r2SCAN+rVV10 run on Mn2InGe (I4mm, No. 107) finished: volume = 17.6 Å³ per atom